Calculated properties

* NaYSe2 (space group R-3m): r²SCAN lattice parameter a 4.131 Å, unit-cell edge length c 20.78 Å, ρ_calc 4.377 g/cm³, average nearest-neighbor distance 2.911 Å, mean Se–neighbor distance (6 nearest neighbors) 2.949 Å; vs experimental value: a = 4.118, c = 20.82 Å (NaFeO2 type)
* Sr2HfZrO6 (space group I4/m), (100) surface, 8.7 Å film: r²SCAN calculated Eg 4.1 eV